According to HSE06 on r2SCAN geometries, an O atom (bonded to 1 In, 1 Ga and 1 Zn; 2.85 Å from the defect) at an O vacancy holding one H (charge -1; as H on metal; the missing O was bonded to 2 In and 2 Zn; nearest metals Zn at 2.1 Å, In at 2.2 Å, In at 2.3 Å, Zn at 2.3 Å and Ga at 3.4 Å) in low-density a-InGaZnO$_{4}$ (ρ = 5.24 g/cm³) (remark: such values missed their lab check; a learned potential made the glass; it may ionize in a larger cell; metals trap two of the electrons, and in HSE06 such forms are almost never as stable as charge +1) has a ¹⁷O quadrupole coupling C_Q (eQV_zz/h) of 5.88 MHz.

According to DFT (r2SCAN), an O atom (bonded to 1 Ga and 2 Zn; 3.40 Å from the defect) at interstitial H (charge -1; as a hydroxyl; nearest metals Zn at 2.4 Å, Zn at 2.4 Å, Zn at 2.6 Å, Zn at 2.6 Å and Zn at 2.7 Å) in amorphous Ga-Zn-O with Ga:Zn = 1:5 (remark: such values missed their lab check; a learned potential made the glass; metals trap two of the electrons, and in HSE06 such forms are almost never as stable as charge +1; includes a lasting rearrangement of the glass) has a ¹⁷O quadrupole coupling C_Q (eQV_zz/h) of -4.72 MHz and a quadrupolar asymmetry of 0.87.

According to LAK on r2SCAN geometries, an O atom (bonded to 3 In; 3.13 Å from the defect) at an O vacancy holding one H (charge +1; as H on metal; the missing O was bonded to 2 In and 2 Ga; nearest metals Ga at 2.0 Å, In at 2.1 Å, Ga at 2.3 Å, In at 2.7 Å and Ga at 3.3 Å) in amorphous In-Ga oxide (In:Ga = 3:1) (remark: such values missed their lab check; a learned potential made the glass) has a ¹⁷O quadrupole coupling C_Q (eQV_zz/h) of -3.26 MHz.

According to HSE06 on r2SCAN geometries, an O atom (bonded to 2 In, 1 Ga and 1 Zn; 3.57 Å from the defect) at an O vacancy holding one H (charge +1; as H on metal; the missing O was bonded to 2 In and 2 Zn; nearest metals In at 1.9 Å, Zn at 1.9 Å, In at 2.4 Å, Zn at 2.4 Å and Zn at 3.7 Å) in a-InGaZnO (In:Ga:Zn = 2:1:3) (remark: such values missed their lab check; a learned potential made the glass) has a ¹⁷O quadrupole coupling C_Q (eQV_zz/h) of -2.08 MHz.

At the LAK on r2SCAN geometries level, an O atom (bonded to 1 Ga and 2 Zn; 2.93 Å from the defect) at an O vacancy (charge 0; the missing O was bonded to 2 Ga and 1 Zn; nearest metals Ga at 1.6 Å, Ga at 1.7 Å, Zn at 1.8 Å, Ga at 3.7 Å and Zn at 3.9 Å) in a-InGaZnO (In:Ga:Zn = 1:3:2) (remark: such values missed their lab check; a learned potential made the glass; the sign means little, as η is near 1) shows a ¹⁷O quadrupole coupling C_Q (eQV_zz/h) of 3.86 MHz.

According to LAK on r2SCAN geometries, an O atom (bonded to 2 In and 1 Zn; 3.59 Å from the defect) at interstitial H (charge +1; as a hydroxyl; nearest metals Zn at 2.3 Å, In at 2.6 Å, In at 2.8 Å, Ga at 2.8 Å and Zn at 3.3 Å) in a-InGaZnO (In:Ga:Zn = 1:1:2) (remark: such values missed their lab check; a learned potential made the glass) has a ¹⁷O quadrupole coupling C_Q (eQV_zz/h) of 5.31 MHz.

At the HSE06 on r2SCAN geometries level, an O atom (bonded to 2 In and 2 Zn; 2.72 Å from the defect) at an O vacancy holding two H (charge +2; as one H on metal and a hydroxyl; the missing O was bonded to 1 In and 3 Zn; nearest metals Zn at 1.9 Å, Zn at 2.0 Å, Zn at 2.4 Å, In at 2.6 Å and Ga at 3.1 Å) in a-InGaZnO (In:Ga:Zn = 1:1:4) (remark: such values missed their lab check; a learned potential made the glass) shows a ¹⁷O quadrupole coupling C_Q (eQV_zz/h) of 2.22 MHz.

At the LAK on r2SCAN geometries level, an O atom (bonded to 1 In, 1 Ga and 2 Zn; 2.90 Å from the defect) (the higher in coupling of 2 such) at an O vacancy (charge 0; the missing O was bonded to 1 In, 1 Ga and 1 Zn; nearest metals Ga at 1.5 Å, Zn at 1.6 Å, In at 2.2 Å, Zn at 3.3 Å and Zn at 3.4 Å) in a-InGaZnO (In:Ga:Zn = 2:1:2) (remark: such values missed their lab check; a learned potential made the glass) shows a ¹⁷O quadrupole coupling C_Q (eQV_zz/h) of 2.85 MHz.

According to r2SCAN with semicore states, an O atom (bonded to 2 In and 1 Ga at 1.86 to 2.10 Å) in a-InGaZnO (In:Ga:Zn = 4:1:1) (defect-free, melt-quenched sample 3) (remark: such values missed their lab check; a learned potential made the glass) has a ¹⁷O quadrupole coupling C_Q (eQV_zz/h) of 4.55 MHz.

At the DFT (r2SCAN) level, an O atom (bonded to 3 In and 1 Zn at 2.01 to 2.27 Å) in a-InGaZnO (In:Ga:Zn = 3:1:1) (defect-free, melt-quenched sample 2) (remark: such values missed their lab check; a learned potential made the glass) shows a ¹⁷O quadrupole coupling C_Q (eQV_zz/h) of -1.50 MHz and a quadrupolar asymmetry of 0.43.

According to r2SCAN with semicore states, an O atom (bonded to 2 Ga and 1 Zn at 1.85 to 1.96 Å) in amorphous Ga-Zn oxide (Ga:Zn = 2:1) (defect-free, quenched sample 2) (remark: such values missed their lab check; a learned potential made the glass) has a ¹⁷O quadrupole coupling C_Q (eQV_zz/h) of 5.74 MHz.

At the HSE06 on r2SCAN geometries level, an O atom (bonded to 2 In and 1 Ga at 1.83 to 2.31 Å) in a-InGaZnO (In:Ga:Zn = 3:2:1) (defect-free, melt-quenched sample 2) (remark: such values missed their lab check; a learned potential made the glass) shows a ¹⁷O quadrupole coupling C_Q (eQV_zz/h) of 4.60 MHz.

At the HSE06 on r2SCAN geometries level, an O atom (bonded to 2 In and 1 Ga at 1.82 to 2.21 Å) in amorphous In-Ga-O with In:Ga = 1:1 (defect-free, melt-quenched sample 4) (remark: such values missed their lab check; a learned potential made the glass) shows a ¹⁷O quadrupole coupling C_Q (eQV_zz/h) of 4.15 MHz.

At the LAK on r2SCAN geometries level, an O atom (bonded to 2 In and 2 Ga at 1.88 to 2.45 Å) in a-InGaZnO (In:Ga:Zn = 2:2:1) (defect-free, melt-quenched sample 6) (remark: such values missed their lab check; a learned potential made the glass) shows a ¹⁷O quadrupole coupling C_Q (eQV_zz/h) of 4.22 MHz.

At the DFT (r2SCAN) level, an O atom (bonded to 2 Ga and 1 Zn; 2.88 Å from the defect) at an O vacancy (charge +2; the missing O was bonded to 1 Ga and 3 Zn; nearest metals Zn at 2.2 Å, Ga at 2.5 Å, Zn at 2.6 Å, Zn at 2.7 Å and Zn at 3.4 Å) in amorphous In-Ga-Zn oxide (In:Ga:Zn = 1:3:6) (remark: such values missed their lab check; a learned potential made the glass) shows a ¹⁷O quadrupole coupling C_Q (eQV_zz/h) of 5.62 MHz and a quadrupolar asymmetry of 0.51.

According to LAK on r2SCAN geometries, an O atom (bonded to 1 In and 3 Zn; 3.04 Å from the defect) at an O vacancy holding one H (charge -1; as H on metal; the missing O was bonded to 1 In, 2 Ga and 1 Zn; nearest metals Ga at 1.6 Å, In at 1.8 Å, Ga at 2.1 Å, Zn at 2.6 Å and Zn at 3.6 Å) in a-InGaZnO (In:Ga:Zn = 1:2:1) (remark: such values missed their lab check; a learned potential made the glass; metals trap two of the electrons, and in HSE06 such forms are almost never as stable as charge +1; the sign means little, as η is near 1) has a ¹⁷O quadrupole coupling C_Q (eQV_zz/h) of 1.69 MHz.

According to LAK on r2SCAN geometries, an O atom (bonded to 2 Ga and 1 Zn; 3.50 Å from the defect) at interstitial H (charge +1; as a hydroxyl; nearest metals Ga at 2.5 Å, Zn at 2.6 Å, Ga at 2.8 Å, Ga at 3.4 Å and Zn at 3.5 Å) in amorphous Ga-Zn-O with Ga:Zn = 5:1 (remark: such values missed their lab check; a learned potential made the glass; includes a lasting rearrangement of the glass) has a ¹⁷O quadrupole coupling C_Q (eQV_zz/h) of -4.63 MHz.

According to LAK on r2SCAN geometries, an O atom (bonded to 3 Ga; 3.87 Å from the defect) at an O vacancy holding one H (charge -1; as H on metal; the missing O was bonded to 3 Ga; nearest metals Ga at 1.5 Å, Ga at 1.7 Å, Ga at 2.2 Å, Ga at 2.9 Å and Ga at 3.4 Å) in Ga$_{2}$O$_{3}$ (amorphous) (remark: such values missed their lab check; a learned potential made the glass; metals trap two of the electrons, and in HSE06 such forms are almost never as stable as charge +1; includes a lasting rearrangement of the glass) has a ¹⁷O quadrupole coupling C_Q (eQV_zz/h) of 4.81 MHz.

At the DFT (r2SCAN) level, an O atom (bonded to 3 Ga; 2.99 Å from the defect) at an O vacancy (charge +2; the missing O was bonded to 2 Ga and 2 Zn; nearest metals Ga at 1.8 Å, Ga at 2.4 Å, Zn at 2.5 Å, Zn at 2.8 Å and Zn at 2.8 Å) in amorphous Ga-Zn-O with Ga:Zn = 1:1 (remark: such values missed their lab check; a learned potential made the glass; includes a lasting rearrangement of the glass) shows a ¹⁷O quadrupole coupling C_Q (eQV_zz/h) of 5.65 MHz and a quadrupolar asymmetry of 0.50.

At the DFT (r2SCAN) level, an O atom (bonded to 4 In; 3.48 Å from the defect) at an O vacancy holding one H (charge -1; as H on metal; the missing O was bonded to 1 In, 1 Ga and 1 Zn; nearest metals Ga at 1.8 Å, Zn at 2.1 Å, In at 2.7 Å, In at 3.0 Å and Zn at 3.0 Å) in a-InGaZnO (In:Ga:Zn = 5:1:6) (remark: such values missed their lab check; a learned potential made the glass; it may ionize in a larger cell; metals trap two of the electrons, and in HSE06 such forms are almost never as stable as charge +1; includes a lasting rearrangement of the glass) shows a ¹⁷O quadrupole coupling C_Q (eQV_zz/h) of 4.52 MHz and a quadrupolar asymmetry of 0.35.

According to HSE06 on r2SCAN geometries, an O atom (bonded to 3 In and 1 Zn; 3.27 Å from the defect) at an O vacancy holding two H (charge +2; as one H on metal and a hydroxyl; the missing O was bonded to 2 In, 1 Ga and 1 Zn; nearest metals In at 2.1 Å, Zn at 2.2 Å, In at 2.2 Å, Ga at 2.4 Å and Ga at 3.7 Å) in amorphous In-Ga-Zn oxide (In:Ga:Zn = 10:1:1) (remark: such values missed their lab check; a learned potential made the glass) has a ¹⁷O quadrupole coupling C_Q (eQV_zz/h) of -1.77 MHz.

According to HSE06 on r2SCAN geometries, an O atom (bonded to 1 In, 1 Ga and 1 Zn; 3.15 Å from the defect) at interstitial H (charge -1; as a hydroxyl; nearest metals Zn at 2.3 Å, Ga at 2.3 Å, Zn at 2.6 Å, Zn at 2.7 Å and In at 2.7 Å) in a-InGaZnO (In:Ga:Zn = 4:2:3) (remark: such values missed their lab check; a learned potential made the glass; metals trap two of the electrons, and in HSE06 such forms are almost never as stable as charge +1) has a ¹⁷O quadrupole coupling C_Q (eQV_zz/h) of 4.73 MHz.